DFT results

amorphous-phase InGaZnO4, H on metal at an O vacancy holding one H (charge -1; with two electrons trapped on metals) by r2SCAN (remark: such values missed their lab check, which had only other elements; a learned potential made the glass; some sites may ionize in a larger cell; some sites aren't minima in HSE06; some sites include a lasting rearrangement of the glass; most sites are probably less stable than at charge +1) → size of the quadrupole coupling C_Q of ²H (mean over the 7 sites where it's bonded to 2 In) 0.062 MHz, size of the quadrupole coupling C_Q of ²H (mean over the 6 sites where it's bonded to 1 In and 1 Ga) 0.073 MHz, size of the quadrupole coupling C_Q of ²H (mean over the 9 sites where it's bonded to 1 In and 1 Zn) 0.058 MHz, size of the quadrupole coupling C_Q of ²H (mean over the 4 sites where it's bonded to 2 Zn) 0.060 MHz